transition-state theory on optB88-vdW//r2SCAN+rVV10 run on amorphous Al2O3 with 7.2 OH per nm², reaction O-[C6H12BO2]* + MoO2Cl2 → O-MoO2Cl* + [C6H12BO2]Cl at a full inhibitor layer of pinacolborane (bound by HBpin + H* → BC6H12O2* + H2; 2.7 per nm²), 1.11 nm² cell, gas at 10 Pa (remark: not checked against measurements; an unconfirmed saddle; one patch of a glass that a learned potential made; the slab has a lower form; with estimated vibrations) finished: log10 of the net rate per site in s⁻¹, ignoring competing reactions (250 °C) = -2.7, log10 of the net rate per site in s⁻¹, ignoring competing reactions (400 °C) = -2.4, log10 of the net rate per site in s⁻¹, ignoring competing reactions (550 °C) = -2.1
transition-state theory on ωB97M-V//r2SCAN+rVV10 run on a-SiO2 (4.1 OH/nm²), reaction O-H* + Ru(EtCp)(dmpd) → O-Ru(EtCp)* + Hdmpd (Ru(EtCp)(dmpd) = (2,4-dimethylpentadienyl)(ethylcyclopentadienyl)ruthenium) at a full inhibitor layer of (dimethylamino)trimethylsilane (bound by SiMe3(NMe2) + H* → SiC3H9* + C2H7N; 2.8 per nm²), less one molecule per cell,, 1.45 nm² supercell, gas pressure 10 Pa (remark: not checked against measurements; from a constrained structure, not a true saddle; one patch of a glass that a learned potential made; the slab has a lower form; the top may be a constrained point on the way into the layer; with estimated vibrations) finished: log10 of the net rate per site in s⁻¹, ignoring competing reactions (150 °C) = -12.9, log10 of the net rate per site in s⁻¹, ignoring competing reactions (250 °C) = -10.9, log10 of the net rate per site in s⁻¹, ignoring competing reactions (350 °C) = -9.4
r2SCAN+rVV10 run on NH2/NH-terminated amorphous Si3N4 (4.3 NH2/nm², 4.3 NH/nm²), tetrakis(dimethylamido)hafnium adsorbed on a full inhibitor layer of octylphosphonic acid (bound by OctPO3H2 + NH2* → PC8H18O3* + NH3; 4.3 per nm²), 1.16 nm² of surface per supercell (remark: not checked against measurements; one patch of a glass that a learned potential made; the slab has a lower form) finished: molecular adsorption energy (negative if bound) = -0.62 eV
transition-state theory on r2SCAN+rVV10 run on bare Co(0001), bis(tert-butylimido)bis(dimethylamido)molybdenum adsorbed, 1.47 nm² cell finished: Arrhenius activation energy of molecular desorption (250 °C) = 2.80 eV, log10 of the prefactor of molecular desorption in s⁻¹ (250 °C) = 23.2, log10 of the rate constant of molecular desorption in s⁻¹ (150 °C) = -10.2, log10 of the rate constant of molecular desorption in s⁻¹ (250 °C) = -3.8, log10 of the rate constant of molecular desorption in s⁻¹ (350 °C) = 0.5, log10 of the rate constant of molecular desorption in s⁻¹ (450 °C) = 3.6
transition-state theory on rev-vdW-DF2//r2SCAN+rVV10 run on bare TiN(100), reaction [C3H7O]* + MoCl5 → Cl* + [C3H7O]MoCl4 at a full inhibitor layer of isopropanol (bound by iPrOH → C3H7O* + ½ H2; 5.0 per nm²), 1.78 nm² cell, gas at 10 Pa (remark: not checked against measurements; each molecule is taken to wait as the bound ion; from a constrained structure, not a true saddle; the adsorbed precursor is ionized, so this holds only at about one per cell; with estimated vibrations) finished: log10 of the rate constant of the reaction from the adsorbed state in s⁻¹ (400 °C) = -11.2
HSE06-D3(BJ)//r2SCAN+rVV10 run on rutile SnO2(110) bearing 4.7 on-top (terminal) OH and 4.7 bridging OH per square nanometre, reaction O-H* + MoOCl4 → O-MoCl4(OH)*, 1.29 nm² of surface per supercell (remark: r2SCAN+rVV10 missed its lab check on barriers; a lower, reacted state exists; includes a surface proton's move; other bonds change too; sensitive to the slab's thickness; the saddle may be that of another motion) finished: activation barrier (from the adsorbed state) = 1.02 eV
ωB97M-V//r2SCAN+rVV10 run on non-crystalline Ta2O5 (OH coverage 4.7 nm⁻²) carrying the Ru(chd)(CO)2* fragment of Ru(chd)(CO)3 → Ru(chd)(CO)2* + CO, H2 adsorbed, 1.27 nm² of surface per supercell (remark: not checked against measurements; one patch of a glass that a learned potential made; the precursor's own reaction is doubtful; the slab has a lower form) finished: molecular adsorption energy (negative if bound) = -0.11 eV
ωB97M-V//r2SCAN+rVV10 run on amorphous InGaZnO4 with 6.9 OH per nm², reaction MoOCl4 → MoOCl3* + Cl*, 1.16 nm² cell (remark: not checked against measurements; one patch of a glass that a learned potential made; other bonds change too; the slab has a lower form) finished: reaction energy (from the separated reactants to the adsorbed products) = -2.35 eV